DFT results

Formula  Space group  Method  Formation energy per atom [eV per atom]
Sr3Fe2ZrO9  P-3m1  r²SCAN+U  -2.69
PbMgMnCl6  P-31c  r²SCAN+U+rVV10  -1.71